Calculations on trigonal LiIn₄Se₅ [P3̄m1] with r2SCAN meta-GGA yield a formation energy of -0.79 eV per atom.
Calculations on orthorhombic Ca₅Sm₂Rh [Cmcm] with GGA-PBEsol yield a formation energy of -0.15 eV per atom.
With HSE06 hybrid DFT, we obtain for rhombohedral BiCuTe₂ [R3m] a formation energy of -0.20 eV per atom. In experiments on BiCuTe2 (phase not stated), the formation enthalpy is -61.3 kJ/mol (298 K, EMF).
With r2SCAN+rVV10, we obtain for Ca2AgBiTe4 [Cmmm] a formation energy of -1.03 eV per atom.
With r2SCAN meta-GGA, we obtain for rhombohedral Lu₂O₃ [R3̄c] a formation energy of -3.79 eV per atom. Experiment gives Lu2O3 (cubic, Ia-3) a formation enthalpy of -1878.2 kJ/mol (298 K).
Calculations on trigonal CaY₅P₂S₄ [P3̄m1] with r2SCAN meta-GGA yield a formation energy of -2.21 eV per atom.
With HSE06 hybrid DFT, we obtain for Hf3Zr4GeO16 [P1] a formation energy of -3.34 eV per atom.
With r2SCAN meta-GGA, we obtain for monoclinic Cs₆TlGaSb₄ [Cm] a formation energy of -0.53 eV per atom.
With r2SCAN meta-GGA, we obtain for rhombohedral Li₂Y₆N₇ [R3̄m] a formation energy of -1.60 eV per atom.
With r2SCAN meta-GGA, we obtain for cubic K₃NaBaW₃O₁₂ [Ia3̄] a formation energy of -2.48 eV per atom.
Calculations on orthorhombic Ag₂SiO₃ [Cmc2₁] with r2SCAN meta-GGA yield a formation energy of -1.55 eV per atom.
Calculations on rhombohedral DyScSb₂ [R3̄m] with r2SCAN+rVV10 yield a formation energy of -1.25 eV per atom.
With r2SCAN+rVV10, we obtain for Sn2SbAs3 [Imm2] a formation energy of -0.04 eV per atom.
With r2SCAN meta-GGA, we obtain for orthorhombic TiGe₇O₁₆ [Cmmm] a formation energy of -2.00 eV per atom.
Calculations on Ir3B [R-3c] with r2SCAN meta-GGA yield a formation energy of 0.12 eV per atom.
Calculations on tetragonal Li₂Pd₅In₂ [P4/mmm] with r2SCAN meta-GGA yield a formation energy of -0.52 eV per atom.